First-principles data

When IrRhAl intermetallic (space group Pmmm, orthorhombic) is calculated with r²SCAN (remark: doubtful), the density of states within about 0.2 eV of the Fermi level is 0.980 states/eV per atom.

We ran PBEsol on Hf5MoC4 (space group P-3m1) (at 4 GPa) and found that its density of states within about 0.2 eV of the Fermi level is 0.380 states/eV per atom.

We ran PBE on CaMg₃ intermetallic (space group Fm3̄m, cubic) and found that its density of states within about 0.2 eV of the Fermi level is 0.561 states/eV per atom and its mean Fermi velocity is 6.408 10⁵ m/s.

When WN (space group P63/mmc) is calculated with AM05, the density of states within about 0.2 eV of the Fermi level is 0.396 states/eV per atom and the mean Fermi velocity is 8.053 10⁵ m/s.

We ran LDA on RuIrCo₂ intermetallic (space group C2/m, monoclinic) (+1.6% uniaxial strain along [010]) and found that its density of states within about 0.2 eV of the Fermi level is 1.476 states/eV per atom, its mean Fermi velocity is 3.270 10⁵ m/s, its spin polarisation near the Fermi level is -8.32 % and its largest spin moment on one atom is 1.282 μB.

When Nb2SeS (space group P-6m2) is calculated with PBEsol, the density of states within about 0.2 eV of the Fermi level is 0.710 states/eV per atom and the mean Fermi velocity is 4.634 10⁵ m/s.

When the lead mercury sulfide PbHgS₂ (space group R3̄m, rhombohedral) (on the lattice of CdHgS2) is calculated with r2SCAN+rVV10+SOC, the density of states within about 0.2 eV of the Fermi level is 0.153 states/eV per atom and the mean Fermi velocity is 5.211 10⁵ m/s.

When the titanium iridium oxide TiIrO₄ (space group Cmmm, orthorhombic) is calculated with LDA, the density of states within about 0.2 eV of the Fermi level is 0.364 states/eV per atom.

When FeNiSbCl (space group P3m1, trigonal) is calculated with PBE, the density of states within about 0.2 eV of the Fermi level is 0.711 states/eV per atom, the mean Fermi velocity is 1.710 10⁵ m/s, the spin polarisation near the Fermi level is -8.27 % and the largest spin moment on one atom is 2.676 μB.

We ran PBEsol on Mo (space group Im-3m) (at 3 GPa) and found that its density of states within about 0.2 eV of the Fermi level is 0.614 states/eV per atom and its mean Fermi velocity is 8.092 10⁵ m/s.

When NbSSe (space group P3̄m1, trigonal) is calculated with PBE+D3(BJ), the density of states within about 0.2 eV of the Fermi level is 0.886 states/eV per atom, the elastic constant C11 is 163.0 GPa, the elastic constant C12 is 54.65 GPa, the elastic constant C13 is 15.77 GPa, the elastic constant C33 is 58.29 GPa and the elastic constant C44 is -8.25 GPa.

We ran LDA on Nb₂CuAl intermetallic (space group Pmmm, orthorhombic) (+1% biaxial strain in the (001) plane, other dimensions held) and found that its density of states within about 0.2 eV of the Fermi level is 0.687 states/eV per atom.